rev-vdW-DF2 with spin-orbit coupling gives a 5-layer stack of WSe2 in AbA CaC AbA BaB AbA stacking (sites lettered from the bottom, anions in capitals) (remark: not checked against measurements) an E$_{CBM}$ at wave vector 0.56 × ΓK w.r.t. the vacuum above the top surface of -4.129 eV, a fraction of the CBM probability density in layer 1 from the bottom of 14 %, a fraction of the CBM probability density in layer 2 from the bottom of 42 %, a fraction of the CBM probability density in layer 3 from the bottom of 31 %, a fraction of the CBM probability density in layer 4 from the bottom of 9 % and a fraction of the CBM probability density in layer 5 from the bottom of 4 %.
HSE06 on r2SCAN+rVV10 geometries predicts that a 5-layer stack of MoS2 in AbA BcB CbC BaB AbA stacking (sites lettered from the bottom, anions in capitals) (remark: not checked against measurements) has a CB edge position (K point) vs. top vacuum level of -4.317 eV, a fraction of the CBM probability density in layer 1 from the bottom of 100 %, a fraction of the CBM probability density in layer 2 from the bottom of 0.00 %, a fraction of the CBM probability density in layer 3 from the bottom of 0.00 %, a fraction of the CBM probability density in layer 4 from the bottom of 0.00 % and a fraction of the CBM probability density in layer 5 from the bottom of 0.00 %.
HSE06 on r2SCAN+rVV10 geometries gives 2L BN (parallel, Ab/Bc) (under a vertical pressure of 1 GPa, sites lettered from the bottom, anions in capitals) (remark: not checked against measurements; the conduction edge is a shallow state that may depend on the vacuum's width) an E$_{CBM}$(Γ) − E$_{vac}$ (top side) of -0.732 eV, a fraction of the CBM probability density in layer 1 from the bottom of 41 % and a fraction of the CBM probability density in layer 2 from the bottom of 59 %.